- gas-phase dissociative ionization e⁻ + Ge(iPr)Cl3 → GeCl3⁺ + iPr + 2 e⁻: r2SCAN-D4//ωB97X-D3(BJ) (remark: not checked against measurements) thermochemical onset at 0 K 11.42 eV
- gas-phase dissociative ionization e⁻ + Mo(O)MeCl → MoMeCl⁺ + O + 2 e⁻: r2SCAN-D4//ωB97X-D3(BJ) (remark: not checked against measurements) thermochemical onset at 0 K 14.81 eV